2H-YCuO2 (P63/mmc), Au substituting for Cu, 1 in 8 | PBEsol | calculated largest spacing between adjacent energy levels near the Fermi level 2.538 eV | calculated energy separation between the highest filled and lowest empty states 2.538 eV; vs experiment: undoped YCuO2 (phase not stated): optical gap 3.5 eV